Calculated properties

RPBE at r2SCAN's lattice predicts that a pair made of a substitutional As impurity and a F interstitial defect in diamond cubic silicon (0 charge state, C_3v configuration) has a defect bond length d_F-Si in the 64-site supercell of 1.818 Å. r2SCAN predicts that F on O's site next to a vacancy of Si in alpha-quartz SiO2 (space group P3221) (charge -3, C1 symmetry) (remark: further local modes may be missing) has a bond length r(F–Si) in the defect centre of 1.567 Å and a net μ_spin of 0 μ_B. HSE06 at r2SCAN's lattice predicts that a pair made of a substitutional F impurity at the C site and a substitutional Ti impurity at the Si site in 4H-silicon carbide (space group P63mc, hexagonal) (4H polytype, -1 charge state, C1 symmetry) has a bond length r(F–Si) in the defect centre of 1.603 Å. r2SCAN+rVV10 predicts that an F atom (bonded to Si of the surface) of reacted SiF2 (split into FSi (on Ni and Si) and F (on Si)) on bare (010) surface of NiSi (space group Pnma, b < a and b < c) (surface coverage 0.89 nm⁻²) (remark: the thin slab distorts; the surface is metastable, as it has a lower form; other products may be lower) has an adsorbate–surface F–Si bond length of 1.61 Å and a height above the topmost non-hydrogen atom of the adsorbate-free surface of 1.6 Å. HSE06 at r2SCAN's lattice predicts that a pair made of a substitutional F impurity at the O site and a Si vacancy in sinoite (disilicon dinitride oxide) (charge state -3, C1 symmetry) has a bond length r(F–Si) in the defect centre of 1.572 Å. r2SCAN+rVV10 predicts that an F atom (in F3Si; bonded to Si; one of 3 alike) of reacted SiF4 (split into F3Si (on Co) and F (on Si)) on pristine CoSi2(111) terminated by a complete Si–Co–Si triple layer (surface coverage 0.91 nm⁻²) (remark: other products may be lower) has an internuclear distance of the fluorine-silicon bond of 1.59 Å and a height above the topmost non-hydrogen atom of the adsorbate-free surface of 2.6 Å. r2SCAN+rVV10 gives an F atom (bonded to Si of the surface) of reacted F2 (split into F (on N) and F (on Si)) on β-Si3N4(0001) with 6.0 F and 6.0 NH per nm² (coverage 0.67 per nm²) (remark: other products may be lower) an adsorbate–surface F–Si bond length of 1.59 Å and a height above the topmost non-hydrogen atom of the adsorbate-free surface of 1.1 Å.